Within r2SCAN, MgAg4In [C2/m] is found to have a reflectance at a wavelength of 450 nm of 69 %, a reflectance at a wavelength of 550 nm of 66 %, a reflectance at a wavelength of 633 nm of 74 % and a reflectance at a wavelength of 650 nm of 76 %.
Within r2SCAN, SrMgAg2Al2 [P-3m1] is found to have a reflectance at a wavelength of 450 nm of 64 %, a reflectance at a wavelength of 550 nm of 52 %, a reflectance at a wavelength of 633 nm of 58 % and a reflectance at a wavelength of 650 nm of 61 %.
Within r2SCAN, Sc2Zn2In [P4/mbm] is found to have a reflectance at a wavelength of 450 nm of 45 %, a reflectance at a wavelength of 550 nm of 54 %, a reflectance at a wavelength of 633 nm of 56 % and a reflectance at a wavelength of 650 nm of 56 %.
WMnCoIr [Pmmm] was studied in r2SCAN, where its reflectance at a wavelength of 450 nm equals 63 %, its reflectance at a wavelength of 550 nm equals 64 %, its reflectance at a wavelength of 633 nm equals 62 % and its reflectance at a wavelength of 650 nm equals 62 %.